Simulation summary

With r²SCAN+rVV10, we obtain for OsGe2 (space group C2/m) a cohesive energy per atom of 5.65 eV per atom.
With r²SCAN+rVV10, we obtain for GdNi (space group Cmcm) a cohesive energy per atom of 4.91 eV per atom.